First-principles data

Q: What does LAK on r2SCAN geometries give for an H atom (neighbours Ga at 1.64 Å (which has 3 O), In at 2.00 Å (4 O); nearest O at 2.61 and 2.70 Å) at an O vacancy holding two H (charge +1; as two H on metals; the missing O was bonded to 2 In and 1 Ga; nearest metals Ga at 1.7 Å, In at 2.0 Å, In at 2.4 Å, Ga at 3.3 Å and Zn at 3.9 Å) in amorphous InGaZnO4 of low density (4.75 g/cm³) (remark: a learned potential made the glass; the structure isn't a minimum in HSE06; this form is never the stable one in HSE06)?
A: The isotropic ¹H hyperfine coupling is 17 MHz, the principal ¹H hyperfine value (smallest in size) is 13.5 MHz, the principal ¹H hyperfine value (middle in size) is 15.0 MHz and the principal ¹H hyperfine value (largest in size) is 22.6 MHz.